Computed values

vacancy-ordered double perovskite Cs2TeI6 | LDA | heat of formation -1.19 eV atom⁻¹